## InGaZnO4 (P2/m), Hf on In's site next to Zn on Ga's site, with its cations ordered, in its lowest form at each charge
HSEsol results
remark: not checked against measurements
lowest principal value of the force dipole tensor at defect charge q = 0 (positive when it dilates the crystal): 0.8 eV
second-largest principal component of the elastic dipole tensor for charge state 0 (positive if the defect expands the lattice): 1.9 eV
highest principal component of the elastic dipole tensor, P$_{max}$ (charge state 0, positive for expansion of the host): 2.7 eV

## silicon-I, interstitial Hf atom, most stable configuration on the diffusion path
HSE results
remark: the same calculation in r2SCAN missed its lab check
lowest principal value of the force dipole tensor at defect charge q = 0 (positive when it dilates the crystal): 6.7 eV
second-largest principal component of the elastic dipole tensor for charge state 0 (positive if the defect expands the lattice): 7.0 eV
highest principal component of the elastic dipole tensor, P$_{max}$ (charge state 0, positive for expansion of the host): 7.0 eV

## 3C-silicon carbide, Ir on the Si site, global-minimum configuration found for each charge state
r²SCAN results
remark: not checked against measurements
lowest principal value of the force dipole tensor at defect charge q = 0 (positive when it dilates the crystal): 7.1 eV
second-largest principal component of the elastic dipole tensor for charge state 0 (positive if the defect expands the lattice): 7.1 eV
highest principal component of the elastic dipole tensor, P$_{max}$ (charge state 0, positive for expansion of the host): 11.3 eV

## HfO2 (Pca21), interstitial B, in the lowest form on its migration path
r²SCAN results
remark: a rival form or path lies close; not checked against measurements
lowest eigenvalue of the elastic dipole tensor in charge state +3, with the Fermi level at the VBM (positive for lattice expansion): 1.8 eV
middle eigenvalue of the elastic dipole tensor, charge state +3, E$_{F}$ at the valence band maximum (positive for lattice expansion): 14.3 eV
most positive principal value of the elastic dipole tensor for charge state +3, Fermi level pinned at the VBM (positive for an expansive defect): 19.4 eV